Simulation summary

* Ca2BaAs2 (P-3m1), in the BaCa2P2 lattice: HSE06 computed band gap E_g 2.07 eV
* TiRb2Cl4Br2 (I4/mmm): r²SCAN (remark: doubtful) directional harmonic mean hole mass ⟨1/m_h*⟩⁻¹ 1.373 mₑ